First-principles data

tetragonal AlW8 in I4/mmm, No. 139; EAM (force field); lowest optical phonon at the zone centre (negative if imaginary) 106.2 cm⁻¹
tetragonal TaSiNi12Ga2 in I4/mmm, No. 139; MACE-MPA-0 (machine-learned potential); volume 11.5 Å³/atom
tetragonal TiNbC2 in P4/mmm, No. 123; MACE-MPA-0 (machine-learned potential); volume 10.8 Å³/atom
orthorhombic Cu2SnS2Te in Imm2, No. 44; PET-OMAD-S (machine-learned potential); energy of formation -0.26 eV/atom
cubic RhBiSe in P213, No. 198, at 3 GPa; r2SCAN; onset of strong absorption (10 per μm) 1.075 eV; reflectance at 589 nm 53.01 %; refractive index at 589 nm 4.087; extinction coefficient at 589 nm 2.986; refractive index at 193 nm 1.204; extinction coefficient at 193 nm 1.706
trigonal In3NAs2 in P3m1, No. 156, at 3 GPa; PBEsol; density of states within about 0.4 eV of the Fermi level 0.131 states/eV per atom
orthorhombic C2H6Br5SeTa in Cmc21, No. 36; r2SCAN+rVV10 (remark: doubtful: it includes the strain energy of another functional's geometry); energy of formation -0.63 eV/atom
ScCr2B6 in P6/mmm; r2SCAN; energy of formation -0.54 eV/atom